compound & space group & case & method & VBM depth below vacuum [eV] \\
\hline
CsNaHgTe$_2$ & I-4m2 & (100) slab, 4.8 Å thick layer & r2SCAN & 4.23 \\